Within HSE06 hybrid DFT, a Fe-for-Si substitution (FeSi) in 4H-SiC (space group P63mc, no. 186) (4H polytype, charge 0, spin 2, on the hexagonal site of Si, about Cs symmetry, nucleus: C with 3 Si at 1.87 to 1.90 Å and 1 Fe at 1.98 Å, 1.98 Å from the atom with the most spin, mean of 2 alike) is found to have an isotropic ¹³C hyperfine coupling a of -4.78 MHz, an axial ¹³C hyperfine coupling b (A∥ = a + 2b) of -3.21 MHz, a net spin on the atom (in its Voronoi cell) of -0.089 electrons, a net s spin on the atom (in its PAW sphere) of -0.005 electrons and a net p spin on the atom (in its PAW sphere) of -0.067 electrons.
Within PBEsol (partly with r2SCAN force constants) + T-matrix and Boltzmann transport, a F-for-P substitution (FP) in indium phosphide InP (zero net charge, vacancy-interstitial-type complex with fluorine off-center, concentration 1x10^20 cm^-3) (remark: the same calculation in r2SCAN missed its lab check; rough, as an atom is too loosely held to be harmonic) is found to have a mean phonon-defect scattering rate from the force-constant change alone (0.5 THz) of 0.67 ns⁻¹, a mean phonon-defect scattering rate from the force-constant change alone (1 THz) of 75 ns⁻¹, a mean phonon-defect scattering rate from the force-constant change alone (1.5 THz) of 69 ns⁻¹, a mean phonon-defect scattering rate from the force-constant change alone (2 THz) of 71 ns⁻¹ and a mean phonon-defect scattering rate from the force-constant change alone (3 THz) of 180 ns⁻¹.
Within r2SCAN on r2SCAN+rVV10 geometries, a surface Mo atom (bonded to O and 10 Mo, and to Cl of the adsorbate; 1.1 Å below the adsorbate-free surface's top heavy atom; one of 4 alike) beside reacted Cl2 (split into 2 × Cl (on Mo)) on Mo(110) with half a monolayer of O adsorbed at three-fold hollows in a (2×1) pattern (adsorbate coverage of 0.89 per nm²) (remark: other products may be lower) is found to have a Bader charge of Mo (ground state) of 0.48 e, a Bader charge of Mo (with the core hole, counting its charge) of 0.04 e and a range of the initial-state Mo 3d5/2 shifts over the like atoms (highest less lowest) of 0.11 eV.
Within r2SCAN meta-GGA, the 13 non-hydroxyl O atoms (those within 4 Å of the defect) at interstitial H (charge -1; as a hydroxyl; nearest metals Ga at 2.3 Å, Ga at 2.5 Å, In at 2.7 Å, Ga at 2.9 Å and In at 3.1 Å) in a-InGaO (In:Ga = 1:2) (remark: not checked against measurements; a learned potential made the glass; metals trap two of the electrons, and in HSE06 such forms are almost never as stable as charge +1; without the cell's charged background, about 0.2 eV higher per unit of positive charge) is found to have a mean initial-state O 1s binding-energy shift (relative to the same atoms without the defect) of -0.03 eV.
polar orthorhombic (Pca21) ZrO2 with N on 3.12% of the anion sites and H on 3.12% of the anion sites (relaxed lattice, Zr32O60N2H2 simulation cell) was studied in r2SCAN+rVV10 (remark: not checked against measurements), where its Hill bulk modulus equals 214 GPa and its Hill shear modulus equals 106 GPa.
an O vacancy at the 180° domain wall on (010) in polar orthorhombic (Pca2₁) Hf0.5Zr0.5O2 (DW with no tetragonal-mode reversal or polar-layer shift, alternating (001) cation planes, charge state +1, 3-coordinate O site at (0.25, 0.75, 0.25) of the nonpolar parent, 53 Å² of DW per defect, DW migration with O kept inside its cation tetrahedron) was studied in r2SCAN+rVV10 (remark: not checked against measurements; the wall slides freely from some places; uncorrected for its images' field, which can attract the wall), where its highest overall climb for the wall to pass the defect (easier direction) equals 0.305 eV and its highest overall climb for the wall to pass the defect (harder direction) equals 0.348 eV.
Within r2SCAN+rVV10, wurtzite-type Al0.67Sc0.33N containing Si at 6.25% of cation sites and charge-balancing cation vacancies at 2.08% of cation sites (no applied stress, one SQS realization with cell contents Al28Sc16Si3N48) (remark: this method missed its lab check) is found to have an optical permittivity perpendicular to c of 4.99 and an optical permittivity along c of 5.21.
the decomposition of adsorbed Co(acac)2 to adsorbed Co(CH3C(O)CHC(CH2)O)(acac) and adsorbed atomic hydrogen on Co(0001) (acac: acetylacetonate) was studied in harmonic transition-state theory on r2SCAN+rVV10//rev-vdW-DF2 (remark: the same calculation in rev-vdW-DF2 missed its lab check on barriers; its magnetic state may differ from rev-vdW-DF2's; may be bound too weakly, as this method favours another spin; it probably has a faster way to split), where its log10 of the forward rate constant in s⁻¹ (200 °C) equals 9.9, its log10 of the forward rate constant in s⁻¹ (300 °C) equals 10.4, its log10 of the forward rate constant in s⁻¹ (400 °C) equals 10.7, its log10 of the backward rate constant in s⁻¹ (300 °C, per site at unit coverages) equals 6.5 and its log10 of the reaction probability per collision from the gas (300 °C) equals 0.0.
Within CCSD(T)//ωB97X-D3(BJ), the gas-phase ion-pair dissociation e⁻ + CHF2Br → CHFBr⁺ + F⁻ + e⁻ (remark: not checked against measurements) is found to have a thermochemical threshold energy at 0 K of 9.97 eV.
Within HSE06 on r2SCAN geometries, an O atom (bonded to 2 In, 1 Ga and 1 Zn; 2.80 Å from the defect) at an O vacancy holding one H (charge +1; as H on metal; the missing O was bonded to 3 In and 1 Zn; nearest metals Zn at 1.8 Å, In at 2.1 Å, In at 2.4 Å, In at 2.5 Å and Ga at 3.6 Å) in amorphous InGaZnO4 (remark: such values missed their lab check; a learned potential made the glass) is found to have a quadrupole coupling C_Q of ¹⁷O of 2.63 MHz.
the indium nitride InN was studied in GGA-PBEsol (remark: the host's gap nearly or wholly closes in this functional), where its on-site force constant of N (softest direction) equals 12.9 eV/Å², its on-site force constant of N (intermediate direction) equals 13.5 eV/Å² and its on-site force constant of N (stiffest direction) equals 13.5 eV/Å².
the aqueous cleavage of the Si-N bond of SiF2-NH in the ring SiF2NH(SiH2NH)2 (a cluster model of silicon nitride) by HF (3 further explicit waters, etchant at 1 mol/L, an alternative to the lowest path found, associative path) was studied in ωB97M-V/SMD//B3LYP-D4 (remark: this method missed its lab check; ωB97M-V's Si-N barriers are far below those from measured etch rates), where its Gibbs energy barrier at 25 °C (largest rise from the reactants or any minimum reached first) equals 56.8 kJ/mol.
BCl3 adsorbate on β-phase Si3N4(0001) with 6.0 F and 6.0 NH per nm² (undissociated, 0.67 molecules/nm²) was studied in r2SCAN+rVV10 (remark: not checked against measurements), where its adsorption energy (negative if bound) equals -0.39 eV.
cation-anion co-doped m-ZrO2 (P21/c), Ga on 6.25% of cation sites, F on 3.12% of anion sites (no applied stress, one SQS realization with cell contents Zr30Ga2O62F2) was studied in DFT-LDA (remark: not checked against measurements), where its mean optical permittivity equals 5.17.
Within ωB97X-D3(BJ), gaseous Mo(iPr)F5 (name: pentafluoro(isopropyl)molybdenum) is found to have a largest F-Mo-F angle of 149 degrees.
An O atom (bonded to 4 Zn; 3.09 Å from the defect) at an O vacancy holding two H (charge +2; as one H on metal and a hydroxyl; the missing O was bonded to 1 In and 3 Zn; nearest metals In at 2.0 Å, Zn at 2.1 Å, Zn at 2.3 Å, Zn at 2.8 Å and Zn at 3.1 Å) in amorphous In-Ga-Zn oxide (In:Ga:Zn = 3:1:1) was studied in HSE06 on r2SCAN geometries (remark: such values missed their lab check; a learned potential made the glass; the sign means little, as η is near 1), where its quadrupole coupling C_Q of ¹⁷O equals -0.74 MHz.
the gas-phase reaction Zn(iPr-amd)(C2H5) → ZnH(iPr-amd) + C2H4 (iPr-amd: N,N'-diisopropylacetamidinate) was studied in PBE0-D3(BJ) (remark: the same calculation in ωB97M-V missed its lab check on main-group barriers), where its activation enthalpy at 298 K (one step) equals 187.1 kJ/mol and its activation entropy at 298 K and 1 bar (one step) equals -16 J/(mol K).
the isolated neutral Mg–K diatomic system (for the lowest state found, signed by the polarity of the potassium end) was studied in scalar-relativistic r2SCAN, where its dipole moment (0.125 Å apart) equals -1.85 D, its dipole moment (0.15 Å apart) equals -2.48 D, its dipole moment (0.2 Å apart) equals -2.08 D, its dipole moment (0.25 Å apart) equals 2.74 D, its dipole moment (0.3 Å apart) equals 0.88 D and its dipole moment (0.35 Å apart) equals -0.45 D.
the isolated neutral Rb–Ta diatomic system (pair energy minus the sum of the isolated-atom energies, lowest state found) was studied in scalar-relativistic CCSD(T) (remark: not checked against measurements), where its interaction energy (0.6 Å apart) equals 1660.8 eV, its interaction energy (0.7 Å apart) equals 936.7 eV, its interaction energy (0.8 Å apart) equals 563.9 eV, its interaction energy (0.9 Å apart) equals 352.1 eV and its interaction energy (1 Å apart) equals 225.4 eV.
A Zn atom (bonded to 4 O; 2.39 Å from the defect) at interstitial H (charge +1; as a hydroxyl; nearest metals Zn at 2.3 Å, Zn at 2.4 Å, Zn at 2.4 Å, Zn at 2.5 Å and Zn at 2.9 Å) in a-InZnO (In:Zn = 1:5) was studied in r2SCAN meta-GGA (remark: not checked against measurements; a learned potential made the glass; includes a lasting rearrangement of the glass; without the cell's charged background, about 0.2 eV higher per unit of positive charge; with the core hole its sign may differ), where its initial-state Zn 1s binding-energy shift (relative to its element's mean in the defect-free film) equals -0.04 eV and its initial-state Zn 1s binding-energy shift (relative to the same atom without the defect) equals -0.04 eV.
The reaction Si-CH3 + H2 → Si-H + CH4 of one molecule with one Si-CH3 bond in organosilica glass (SiCOH) with Si:CH3 = 3:1 (model composition Si30C10O55H30) (one bond chosen as representative, 1.84 Å long, coordination 3 O + 1 C at the attacked Si and 3 H + 1 Si at the leaving C, angles to the bond at that C 111°, 111°, 111°) was studied in rev-vdW-DF2 on r2SCAN+rVV10 geometries (remark: not checked against measurements; the glass is a bond-switching model), where its energy of the molecule beside the bond before it reacts (relative to the free gas and the empty glass) equals -0.05 eV.
Within B3LYP-D4/C-PCM, the first transition state in the aqueous oxidation of the Si-Si bond of Si(SiH3)(OH)F-SiH3 (a cluster model of silicon) by peracetic acid (3 further explicit waters, etchant at 1 mol/L, multistep oxidation; at this point: Si-O forms and H transfer) is found to have a Si-Si distance (bond to the leaving group) of 2.357 Å, a magnitude of the imaginary frequency of 134 cm-1, a Si-O distance (forming bond) of 2.210 Å and an angle between the forming bond and the bond to the leaving group of 85 degrees.
Within r2SCAN + T-matrix, Nb on Si's site in diamond cubic Si (space group Fd-3m) (charge +1, Nb relaxed off the site) (remark: not checked against measurements) is found to have a resonant phonon-scattering frequency of 3.0 THz.
The reaction MoCl5 → MoCl4* + Cl* at a full inhibitor layer of 3-hexyne (bound by hexyne → C6H9* + ½ H2; 3.2 per nm²), less one molecule per cell, on bare Ru(0001) (1.57 nm² cell, gas at 10 Pa) was studied in transition-state theory on rev-vdW-DF2//r2SCAN+rVV10 (remark: not checked against measurements; an unconfirmed saddle; its electronic state is in doubt; with estimated vibrations), where its log10 of the net rate per site in s⁻¹, ignoring competing reactions (250 °C) equals 4.1, its log10 of the net rate per site in s⁻¹, ignoring competing reactions (400 °C) equals 4.1 and its log10 of the net rate per site in s⁻¹, ignoring competing reactions (550 °C) equals 4.0.
Within PBE0-D3(BJ)//ωB97X-D3(BJ), the gas-phase ion-pair dissociation e⁻ + CH2Br → CH2⁺ + Br⁻ + e⁻ (remark: not checked against measurements) is found to have a thermochemical threshold energy at 0 K of 10.68 eV.
Within LAK + Boltzmann transport with a constant mean free path, the calcium copper germanide CaCu2Ge2 (space group I4/mmm, no. 139) (r2SCAN-relaxed structure) (remark: the same calculation in r2SCAN missed its lab check) is found to have an ordinary weak-field Hall coefficient at 295 K (negative if electron-like) (field along a) of 1.52 ×10⁻¹⁰ m³/C, an ordinary weak-field Hall coefficient at 295 K (negative if electron-like) (field along c) of 0.105 ×10⁻¹⁰ m³/C and an ordinary weak-field Hall coefficient at 295 K (negative if electron-like) (averaged over directions) of 1.05 ×10⁻¹⁰ m³/C.
Within ωB97M-V//ωB97X-D3(BJ), the gas-phase dissociation W(OH)2⁻ → W(OH)⁻ + OH (remark: not checked against measurements) is found to have a dissociation energy at 0 K of 4.97 eV.
Within a collision-limit estimate on ωB97M(2)//PBE0-D3(BJ), the gas-phase reaction W(CO)5(PMe3) → W(CO)5 + PMe3 (remark: not checked against measurements) is found to have a log10 of an upper bound on the high-pressure rate constant in s⁻¹ (200 °C) of -7.3, a log10 of an upper bound on the high-pressure rate constant in s⁻¹ (300 °C) of -2.8 and a log10 of an upper bound on the high-pressure rate constant in s⁻¹ (400 °C) of 0.3.
Within DD-r2SCAN, Na on Hf's site in monoclinic HfO2 (space group P21/c) (net spin 3 μB at charge +2 and 2 μB at charge +1) (remark: the spin is unsure; the same atoms are lower as another defect; the host itself traps this carrier about as well) is found to have a transition level above valence band (+2/+1) of 0.85 eV and a transition level below conduction band (+2/+1) of 5.73 eV.
Within r2SCAN+rVV10, the etch step *AlCl + *O + HF(g) + H2O(g) → *AlCl-F + *O-H + H2O(g) (HF splitting its H-F bond over AlCl and O, with H2O as the proton's relay) on surface-chlorinated α-Al2O3(0001) with terminal Cl and bridging OH coverages of 5.1 and 5.1 nm⁻², respectively (in-plane cell area of 1.37 nm²) (remark: the saddle covers only a later part of the step) is found to have a Al-F distance at the transition state (a bond that the reaction forms) of 1.79 Å, a O-H distance at the transition state (a bond that the reaction forms, shorter of two) of 0.98 Å, a O-H distance at the transition state (a bond that the reaction forms, longer of two) of 1.98 Å, a F-H distance at the transition state (a bond that the reaction breaks) of 3.06 Å, a O-H distance at the transition state (a bond that the reaction breaks) of 1.00 Å and a lower bound on the transition state's imaginary frequency of 391 cm-1.
Within r2SCAN+rVV10, the reaction Si-O + H2S → Si-SH + H-O of one molecule with one Si-O bond in a-SiO2 (a single typical 1.61 Å bond between the attacked Si (bound to 4 O) and the leaving O (bound to 2 Si, bond angle 158°)) (remark: a learned potential made the glass) is found to have a zero-point correction to the energy of the molecule beside the bond before it reacts (relative to the free gas and the empty glass) of 0.07 eV, a zero-point correction to the transition-state energy (relative to the free gas and the empty glass) of 0.08 eV and a zero-point correction to the reaction energy (from the free gas and the empty glass) of 0.14 eV.
Within PBEsol + non-self-consistent spin-orbit coupling on rescaled r2SCAN geometries, a free-standing 2.31 nm thick (100) film of Ir (space group Fm-3m, no. 225) (12-layer slab at 300 K, current in the [001] direction) (remark: not checked against measurements) is found to have a ballistic conductance per width of 47.0 G₀/nm, a ballistic conductance per cross-sectional area of 1.58 ×10¹⁵ S/m², a ratio to the bulk's ballistic conductance per area of 0.813 and a ratio to the bulk's conductivity (at the same constant relaxation time) of 0.621.